compound; symmetry; system; functional; remark; result
AlPO4; I-4; -1.5% biaxial strain in the (001) plane; GGA-PBEsol; -; "energy relative to the unstrained cell 0.718 meV/atom; mean in-plane stress, positive in tension -0.489 GPa"
KCoNiIn9; P-6m2; -2.4% biaxial strain in the (10-10) plane; GGA-PBE; -; "energy relative to the unstrained cell 7.199 meV/atom; mean in-plane stress, positive in tension -2.091 GPa"
Li7O6Sb; R3; +1.2% shear, axes [1-100] and [11-20]; RPBE; -; "energy relative to the unstrained cell 0.214 meV/atom; shear stress 0.547 GPa"
C; -; nanosheet, ε_biax = +0.8% in plane; PET-OMat-S (machine-learned potential); -; "energy relative to the unstrained cell 4.236 meV/atom; mean in-plane stress, positive in tension 3.166 N/m"
AlH3; Pnnm; +1% uniaxial strain along [100]; vdW-DF; -; "energy relative to the unstrained cell 0.231 meV/atom; uniaxial stress, positive in tension 0.722 GPa"
MoO6W; P4/n; biaxial ε∥ = +1.5%, (001) plane; SevenNet-l3i5 (machine-learned potential); -; "energy relative to the unstrained cell 2.846 meV/atom; mean in-plane stress, positive in tension 3.132 GPa"
rhombohedral BaTiO3; R3m; +2% biaxial strain in the (0001) plane; rigid-ion Morse (force field); doubtful; "energy relative to the unstrained cell 11.47 meV/atom; mean in-plane stress, positive in tension 6.915 GPa"
FeNNi; P4/mmm; biaxial ε∥ = +0.5%, (001) plane; PET-OMat-S (machine-learned potential); -; "energy relative to the unstrained cell 0.636 meV/atom; mean in-plane stress, positive in tension 2.071 GPa"